Crystal, Symmetry, Theory, Enthalpy of mixing ΔH_mix from the P4mm end members HfZrMoNi and HfZrVNi [meV per atom], Poisson's ratio (Voigt–Reuss–Hill average), Isotropic aggregate VP [km/s], Polycrystalline transverse sound velocity [km/s], Debye temperature from elastic wave velocities [K]
Hf2Zr2VMoNi2, I4mm, DFT (PBEsol), 2.780, 0.347, 4.594, 2.224, 291.6